Calculated properties

## hexagonal SrIn$_{2}$P$_{2}$ in P6$_{3}$/mmc, hexagonal
r2SCAN+rVV10 and r2SCAN results
strongest Raman line: 166 cm-1
strongest Raman line percent of area: 61
strongest Raman line efficiency: 2400 ×10⁻⁹ per cm per sr
total Raman efficiency: 4000 ×10⁻⁹ per cm per sr
mean electronic permittivity: 9.95